PBE0@PBE run on SnSSe, 2D slab, 2L, θ = 180°, Se atop S (remark: doubtful) finished: VBM depth below vacuum = 7.23 eV
PBE+D3(BJ) run on WS2, 2D slab, bilayer, parallel stacking, S over W (remark: doubtful) finished: VBM depth below vacuum = 5.28 eV
RPBE+D3 run on Bi2Te3, 2D slab, bilayer, parallel stacking, Te over Bi finished: VBM depth below vacuum = 4.93 eV
revPBE+D3(BJ) run on GaSe, 2D slab finished: VBM depth below vacuum = 5.77 eV
PBE+D3(BJ) run on CuI, 2D slab finished: VBM depth below vacuum = 4.71 eV
DFT (LDA) run on PtSSe, 2D slab, 2L, θ = 180°, Se atop Pt (remark: doubtful) finished: VBM depth below vacuum = 6.18 eV
PBE+D3(BJ) run on In2SeS, sheet (remark: doubtful) finished: VBM depth below vacuum = 6.31 eV
r2SCAN+D3(BJ) run on SiSSe, sheet, two layers, turned 180°, Se over Se (remark: doubtful) finished: VBM depth below vacuum = 6.28 eV